Relaxed structures from a DFT study of the reaction AsH3(g) → AsH2* + H* (dissociative adsorption; AsH2 goes to the In atom and H to the Sb atom) at two bonded surface atoms (bare In and bare Sb) on clean InSb(110)

They can include metastable forms and reference structures, such as a clean host or a free molecule. Learned potentials proposed many of the starting structures, and made any amorphous part.

A slab (AsH15In30Sb30), relaxed in r2SCAN+rVV10 with the first 24 atoms held:
76
Lattice="13.8336 0 0 0 13.0424 0 0 0 27.5" pbc="T T F"
H 0 1.01 6
H 4.611 1.01 6
H 9.222 1.01 6
H 2.306 3.898 6.024
H 6.917 3.898 6.024
H 11.528 3.898 6.024
H 0 7.532 6
H 4.611 7.532 6
H 9.222 7.532 6
H 2.306 10.419 6.024
H 6.917 10.419 6.024
H 11.528 10.419 6.024
In 0 0 7.429
In 4.611 0 7.429
In 9.222 0 7.429
Sb 2.306 4.891 7.429
Sb 6.917 4.891 7.429
Sb 11.528 4.891 7.429
In 0 6.521 7.429
In 4.611 6.521 7.429
In 9.222 6.521 7.429
Sb 2.306 11.412 7.429
Sb 6.917 11.412 7.429
Sb 11.528 11.412 7.429
In 2.303 3.167 9.688
In 6.917 3.166 9.688
In 11.526 3.167 9.687
In 2.307 9.685 9.684
In 6.912 9.685 9.684
In 11.526 9.683 9.683
Sb 4.61 1.535 9.757
Sb 9.222 1.533 9.758
Sb 13.831 1.533 9.757
Sb 0 8.054 9.759
Sb 4.61 8.05 9.758
Sb 9.219 8.054 9.759
Sb 2.302 4.759 12.036
Sb 6.917 4.758 12.037
Sb 11.526 4.763 12.034
In 0 6.403 12.029
In 4.61 6.395 12.023
In 9.219 6.404 12.029
Sb 2.305 11.282 12.03
Sb 6.912 11.281 12.032
Sb 11.525 11.276 12.032
In 4.609 12.928 12.027
In 9.221 12.917 12.022
In 13.829 12.917 12.021
Sb 0 1.549 14.299
Sb 4.609 1.563 14.308
Sb 9.216 1.551 14.3
Sb 4.607 8.048 14.303
Sb 0.002 8.069 14.318
Sb 9.215 8.069 14.318
In 2.299 3.204 14.432
In 6.918 3.208 14.436
In 11.526 3.19 14.416
In 2.317 9.707 14.411
In 6.899 9.706 14.414
In 11.525 9.709 14.418
In 0 5.918 16.108
In 9.215 5.918 16.108
In 4.61 12.458 16.091
In 9.232 12.452 16.09
In 13.819 12.45 16.09
In 4.606 6.027 16.252
Sb 2.297 4.539 16.929
Sb 6.916 4.543 16.933
Sb 11.525 4.541 16.918
Sb 2.301 11.083 16.906
Sb 6.918 11.083 16.908
Sb 11.525 11.063 16.924
As 4.547 7.698 18.607
H 3.354 8.567 18.903
H 5.599 8.738 18.892
H 4.605 6.997 19.94

A slab (AsH15In30Sb30), relaxed in r2SCAN+rVV10 with the first 24 atoms held:
76
Lattice="13.8336 0 0 0 13.0424 0 0 0 27.5" pbc="T T F"
H 0 1.01 6
H 4.611 1.01 6
H 9.222 1.01 6
H 2.306 3.898 6.024
H 6.917 3.898 6.024
H 11.528 3.898 6.024
H 0 7.532 6
H 4.611 7.532 6
H 9.222 7.532 6
H 2.306 10.419 6.024
H 6.917 10.419 6.024
H 11.528 10.419 6.024
In 0 0 7.429
In 4.611 0 7.429
In 9.222 0 7.429
Sb 2.306 4.891 7.429
Sb 6.917 4.891 7.429
Sb 11.528 4.891 7.429
In 0 6.521 7.429
In 4.611 6.521 7.429
In 9.222 6.521 7.429
Sb 2.306 11.412 7.429
Sb 6.917 11.412 7.429
Sb 11.528 11.412 7.429
In 2.306 3.166 9.686
In 6.918 3.165 9.684
In 11.531 3.162 9.681
In 2.308 9.686 9.684
In 6.916 9.687 9.685
In 11.53 9.683 9.682
Sb 0.003 1.531 9.759
Sb 4.612 1.534 9.758
Sb 9.224 1.534 9.755
Sb 0.003 8.053 9.759
Sb 4.612 8.056 9.753
Sb 9.222 8.055 9.758
Sb 2.304 4.756 12.037
Sb 6.918 4.756 12.032
Sb 11.526 4.761 12.025
In -0.001 6.4 12.028
In 4.61 6.394 12.012
In 9.221 6.401 12.026
Sb 2.309 11.279 12.034
Sb 6.916 11.284 12.03
Sb 11.531 11.28 12.029
In 0.004 12.921 12.028
In 4.61 12.928 12.031
In 9.226 12.921 12.021
Sb 9.226 1.547 14.302
Sb 0.004 1.559 14.303
Sb 4.61 1.556 14.315
Sb 0.001 8.07 14.312
Sb 4.611 8.061 14.284
Sb 9.22 8.072 14.312
In 2.309 3.209 14.438
In 6.922 3.196 14.424
In 11.527 3.195 14.41
In 2.311 9.712 14.421
In 6.908 9.713 14.413
In 11.527 9.713 14.413
In 0.013 5.926 16.104
In 9.23 5.926 16.101
In 4.606 12.45 16.104
In 9.228 12.449 16.096
In 13.82 12.459 16.089
In 4.629 5.985 16.165
Sb 6.928 4.541 16.92
Sb 11.536 4.547 16.912
Sb 2.321 4.559 16.934
Sb 2.29 11.081 16.917
Sb 6.918 11.071 16.913
Sb 11.528 11.067 16.916
H 4.391 8.479 17.521
H 5.929 7.368 18.601
As 4.781 8.289 18.979
H 3.828 7.11 19.13

A slab (AsH15In30Sb30), relaxed in r2SCAN+rVV10 with the first 24 atoms held:
76
Lattice="13.8336 0 0 0 13.0424 0 0 0 27.5" pbc="T T F"
H 0 1.01 6
H 4.611 1.01 6
H 9.222 1.01 6
H 2.306 3.898 6.024
H 6.917 3.898 6.024
H 11.528 3.898 6.024
H 0 7.532 6
H 4.611 7.532 6
H 9.222 7.532 6
H 2.306 10.419 6.024
H 6.917 10.419 6.024
H 11.528 10.419 6.024
In 0 0 7.429
In 4.611 0 7.429
In 9.222 0 7.429
Sb 2.306 4.891 7.429
Sb 6.917 4.891 7.429
Sb 11.528 4.891 7.429
In 0 6.521 7.429
In 4.611 6.521 7.429
In 9.222 6.521 7.429
Sb 2.306 11.412 7.429
Sb 6.917 11.412 7.429
Sb 11.528 11.412 7.429
In 2.306 3.165 9.686
In 6.917 3.165 9.686
In 11.528 3.165 9.685
In 2.308 9.687 9.686
In 6.915 9.686 9.686
In 11.528 9.684 9.684
Sb 0 1.533 9.757
Sb 4.611 1.533 9.759
Sb 9.223 1.534 9.757
Sb 0.002 8.055 9.758
Sb 4.611 8.052 9.758
Sb 9.221 8.054 9.758
Sb 2.307 4.757 12.035
Sb 6.917 4.756 12.037
Sb 11.529 4.761 12.032
In 0.003 6.4 12.025
In 4.612 6.398 12.024
In 9.221 6.4 12.026
Sb 2.308 11.281 12.034
Sb 6.916 11.281 12.034
Sb 11.528 11.278 12.031
In 0 12.919 12.022
In 4.612 12.926 12.03
In 9.223 12.92 12.023
Sb 0.001 1.55 14.302
Sb 4.612 1.551 14.317
Sb 9.221 1.554 14.301
Sb 0.004 8.07 14.311
Sb 4.615 8.063 14.303
Sb 9.222 8.07 14.31
In 2.304 3.196 14.427
In 6.917 3.201 14.433
In 11.529 3.195 14.417
In 2.313 9.712 14.419
In 6.914 9.714 14.42
In 11.53 9.714 14.419
In 0.003 5.924 16.103
In 9.225 5.926 16.103
In 4.612 12.438 16.097
In 13.828 12.45 16.092
In 9.235 12.454 16.09
In 4.612 5.972 16.169
Sb 2.303 4.544 16.923
Sb 11.53 4.545 16.921
Sb 6.922 4.551 16.929
Sb 2.3 11.074 16.919
Sb 6.929 11.079 16.918
Sb 11.529 11.067 16.923
H 3.657 7.891 17.87
H 5.818 8.03 18.187
As 4.584 8.032 19.071
H 4.652 6.524 19.265

A slab (AsH15In30Sb30), relaxed in r2SCAN+rVV10 with the first 24 atoms held:
76
Lattice="13.8336 0 0 0 13.0424 0 0 0 27.5" pbc="T T F"
H 0 1.01 6
H 4.611 1.01 6
H 9.222 1.01 6
H 2.306 3.898 6.024
H 6.917 3.898 6.024
H 11.528 3.898 6.024
H 0 7.532 6
H 4.611 7.532 6
H 9.222 7.532 6
H 2.306 10.419 6.024
H 6.917 10.419 6.024
H 11.528 10.419 6.024
In 0 0 7.429
In 4.611 0 7.429
In 9.222 0 7.429
Sb 2.306 4.891 7.429
Sb 6.917 4.891 7.429
Sb 11.528 4.891 7.429
In 0 6.521 7.429
In 4.611 6.521 7.429
In 9.222 6.521 7.429
Sb 2.306 11.412 7.429
Sb 6.917 11.412 7.429
Sb 11.528 11.412 7.429
In 2.306 3.149 9.661
In 6.915 3.16 9.68
In 11.533 3.161 9.682
In 2.316 9.69 9.689
In 6.915 9.682 9.68
In 11.525 9.686 9.684
Sb 0 1.523 9.766
Sb 4.614 1.523 9.767
Sb 9.224 1.538 9.751
Sb 4.613 8.05 9.762
Sb 9.222 8.05 9.764
Sb 0.005 8.061 9.755
Sb 2.312 4.767 11.982
Sb 6.919 4.751 12.026
Sb 11.526 4.76 12.029
In 4.628 6.396 12.031
In 9.218 6.4 12.039
In 13.83 6.395 12.013
Sb 6.933 11.284 12.021
Sb 11.516 11.297 12.021
In 0.008 12.914 12.041
In 4.62 12.914 12.042
In 9.22 12.948 12.029
Sb 2.314 11.267 12.054
Sb 4.656 1.522 14.348
Sb 13.829 1.548 14.329
Sb 9.194 1.568 14.318
In 2.338 3.123 14.29
Sb 4.639 7.986 14.334
Sb 9.207 8.056 14.332
Sb 13.832 8.117 14.263
In 11.515 3.186 14.408
In 2.383 9.683 14.436
In 6.879 9.702 14.388
In 11.499 9.724 14.395
In 6.904 3.266 14.457
In 9.201 5.919 16.146
In 13.637 6.027 16.075
In 0.008 12.417 16.09
In 4.618 12.398 16.138
In 9.218 12.442 16.083
Sb 2.404 4.977 16.454
In 4.917 6.496 16.733
Sb 2.297 11.033 16.94
Sb 6.938 11.026 16.912
Sb 11.522 11.062 16.902
Sb 6.928 4.527 16.982
Sb 11.498 4.508 16.95
H 2.165 3.901 17.756
As 4.624 8.206 18.727
H 3.619 7.287 19.41
H 5.781 7.559 19.476

A slab (AsH15In30Sb30), relaxed in r2SCAN+rVV10 with the first 24 atoms held:
76
Lattice="13.8336 0 0 0 13.0424 0 0 0 27.5" pbc="T T F"
H 0 1.01 6
H 4.611 1.01 6
H 9.222 1.01 6
H 2.306 3.898 6.024
H 6.917 3.898 6.024
H 11.528 3.898 6.024
H 0 7.532 6
H 4.611 7.532 6
H 9.222 7.532 6
H 2.306 10.419 6.024
H 6.917 10.419 6.024
H 11.528 10.419 6.024
In 0 0 7.429
In 4.611 0 7.429
In 9.222 0 7.429
Sb 2.306 4.891 7.429
Sb 6.917 4.891 7.429
Sb 11.528 4.891 7.429
In 0 6.521 7.429
In 4.611 6.521 7.429
In 9.222 6.521 7.429
Sb 2.306 11.412 7.429
Sb 6.917 11.412 7.429
Sb 11.528 11.412 7.429
In 2.306 3.15 9.66
In 6.914 3.162 9.681
In 11.533 3.161 9.682
In 2.318 9.689 9.688
In 6.913 9.68 9.68
In 11.523 9.684 9.681
Sb 0.001 1.522 9.766
Sb 4.614 1.524 9.765
Sb 9.222 1.539 9.751
Sb 4.612 8.045 9.769
Sb 9.221 8.05 9.763
Sb 0.004 8.063 9.754
Sb 2.311 4.77 11.979
Sb 6.921 4.762 12.023
Sb 11.528 4.762 12.028
In 9.223 6.405 12.04
In 13.831 6.4 12.014
Sb 6.933 11.277 12.023
Sb 11.512 11.291 12.019
In 0.004 12.903 12.034
In 4.623 12.908 12.035
In 9.217 12.945 12.027
In 4.625 6.402 12.052
Sb 2.316 11.264 12.053
Sb 4.657 1.538 14.323
Sb 13.817 1.533 14.32
Sb 9.192 1.57 14.311
In 2.32 3.107 14.27
Sb 0.002 8.116 14.27
Sb 9.209 8.056 14.336
In 11.513 3.186 14.404
In 6.906 3.276 14.449
Sb 4.639 7.992 14.364
In 2.382 9.69 14.442
In 6.885 9.706 14.4
In 11.502 9.723 14.396
In 9.2 5.917 16.147
In 13.637 6.014 16.07
In 0.01 12.418 16.098
In 4.637 12.43 16.116
In 9.222 12.452 16.083
Sb 2.393 4.942 16.435
In 4.896 6.468 16.743
Sb 11.496 4.502 16.949
Sb 6.94 11.044 16.916
Sb 2.321 11.064 16.933
Sb 11.523 11.063 16.904
Sb 6.93 4.52 16.98
H 2.145 3.862 17.732
H 3.061 7.988 18.657
As 4.563 7.97 18.881
H 4.458 6.712 19.736

A slab (AsH15In30Sb30), relaxed in r2SCAN+rVV10 with the first 24 atoms held:
76
Lattice="13.8336 0 0 0 13.0424 0 0 0 27.5" pbc="T T F"
H 0 1.01 6
H 4.611 1.01 6
H 9.222 1.01 6
H 2.306 3.898 6.024
H 6.917 3.898 6.024
H 11.528 3.898 6.024
H 0 7.532 6
H 4.611 7.532 6
H 9.222 7.532 6
H 2.306 10.419 6.024
H 6.917 10.419 6.024
H 11.528 10.419 6.024
In 0 0 7.429
In 4.611 0 7.429
In 9.222 0 7.429
Sb 2.306 4.891 7.429
Sb 6.917 4.891 7.429
Sb 11.528 4.891 7.429
In 0 6.521 7.429
In 4.611 6.521 7.429
In 9.222 6.521 7.429
Sb 2.306 11.412 7.429
Sb 6.917 11.412 7.429
Sb 11.528 11.412 7.429
In 2.306 3.15 9.66
In 6.914 3.162 9.681
In 11.533 3.161 9.682
In 2.318 9.689 9.688
In 6.912 9.68 9.679
In 11.524 9.684 9.68
Sb 0.001 1.522 9.767
Sb 4.613 1.524 9.765
Sb 9.222 1.539 9.751
Sb 4.612 8.045 9.77
Sb 0.004 8.063 9.753
Sb 9.221 8.05 9.762
Sb 2.311 4.773 11.977
Sb 6.921 4.76 12.023
Sb 11.527 4.763 12.028
In 9.221 6.406 12.04
In 13.829 6.401 12.014
Sb 6.932 11.277 12.022
Sb 11.513 11.289 12.02
In 0.005 12.903 12.036
In 4.621 12.907 12.034
In 9.219 12.942 12.025
In 4.627 6.403 12.054
Sb 2.315 11.262 12.055
Sb 4.655 1.539 14.32
Sb 13.817 1.536 14.321
Sb 9.193 1.568 14.308
In 2.321 3.109 14.265
Sb 0.001 8.116 14.271
Sb 9.208 8.055 14.338
In 11.512 3.187 14.405
In 6.908 3.272 14.448
Sb 4.639 7.989 14.369
In 2.382 9.688 14.445
In 6.883 9.705 14.399
In 11.501 9.723 14.398
In 9.196 5.913 16.146
In 13.634 6.015 16.072
In 0.013 12.419 16.098
In 4.62 12.431 16.114
In 9.227 12.454 16.083
Sb 2.388 4.939 16.436
In 4.895 6.462 16.748
Sb 11.493 4.501 16.95
Sb 2.316 11.054 16.94
Sb 6.934 11.057 16.905
Sb 11.524 11.064 16.905
Sb 6.93 4.513 16.979
H 2.137 3.85 17.726
As 4.366 7.902 18.888
H 5.803 8.398 18.924
H 4.727 6.705 19.761
